Crystal	Space group	Theory	Remark	Result
Ni12IrZn3	P4/mmm, No. 123	r2SCAN	-	unscreened plasma frequency 3.97 eV; root-mean-square Fermi velocity 2.94 ×10⁵ m/s; resistivity–mean free path product (ρλ) 11.3 ×10⁻¹⁶ Ω m²; smallest principal plasma frequency 3.27 eV; Drude plasma energy (maximum over directions) 4.27 eV; ρλ product along the best axis 9.44 ×10⁻¹⁶ Ω m²
HoAgSn	P63mc	r2SCAN	4f levels left out	calculated bandgap energy 0.0 eV
LiScNiPb	F-43m, No. 216	r2SCAN	-	Pb 6p orbital occupancy per atom 3.6; centre of gravity of the occupied Pb 6p states with respect to the top of the valence band -3.03 eV
SrPbZn2F8	I-4, No. 82	r2SCAN	-	electron mass m* in the basal (ab) plane 0.94 mₑ; conduction-band effective mass along c 2.0 mₑ
Ca2Au4Al3	Cmce, No. 64	r2SCAN	-	Au 5d orbital occupancy per atom 9.7; occupied Au 5d band centre relative to E_F -5.35 eV; Al 3p orbital occupancy per atom 2.6; occupied Al 3p band centre relative to E_F -3.46 eV
KBr2F8	C2/m, No. 12	HSE06	-	calculated minimum direct energy gap 1.35 eV
CaAgTi(PO4)3	R3c, No. 161	r2SCAN	-	electron effective mass m* 3.00 mₑ
Pb2PtO4	Pbam, No. 55	r2SCAN	-	bulk modulus 37.0 GPa
PdCuAu	Cmcm, No. 63	r2SCAN	-	distance between nearest copper atoms 2.40 angstrom; minimum copper–gold bond distance d_min 2.56 angstrom; minimum palladium–copper bond distance d_min 2.67 angstrom
Ca2AgGe	Fm-3m, No. 225	r2SCAN	-	absorption cross section per particle volume (C_abs/V) for a small sphere immersed in water, 400 to 700 nm 20 μm²/μm³; absorption cross section per particle volume (C_abs/V) for a small sphere immersed in water, 700 to 1350 nm 6.9 μm²/μm³
C24H40N2O12	P-1, No. 2	r2SCAN+rVV10 shifted to the HSE06 gap	-	absorption threshold for vertical transitions at α = 1 μm⁻¹ 4.53 eV; calculated blueshift of the absorption onset from the bandgap 1.30 eV; absorption threshold for vertical transitions at α = 10 μm⁻¹ 5.02 eV; absorption coefficient at 589 nm from direct transitions 0.00 per μm; photovoltaic efficiency limit of a 0.5 μm film from direct optical transitions 0.1 %
Cs3Fe2Cl9	P6_3/mmc, No. 194	r2SCAN+U+rVV10 shifted to the HSE06 gap	-	refractive index in the long-wavelength limit 1.84; high-frequency dielectric constant 3.37; refractive index at 589 nm 1.91; birefringence in the long-wavelength limit 0.004; birefringence at a wavelength of 589 nm 0.007; constringence 13
NaScSiO4	Pnma, No. 62	r2SCAN	-	formation energy from the elements -3.2 eV atom⁻¹
beta-trilithium antimonide	-	r2SCAN	-	mean Bader charge on lithium atoms 0.86 e; mean Bader charge on antimony atoms -2.58 e
Y2Cu3Zn4Al	P-4m2, No. 115	r2SCAN	-	Y 4d orbital occupancy per atom 2.4; occupied Y 4d band centre relative to E_F -2.14 eV; Cu 3d orbital occupancy per atom 9.8; occupied Cu 3d band centre relative to E_F -3.23 eV; Zn 3d orbital occupancy per atom 9.9; occupied Zn 3d band centre relative to E_F -7.44 eV
MgAg3Au4	I4/mmm, No. 139	r2SCAN	-	formation energy from the elements -0.2 eV atom⁻¹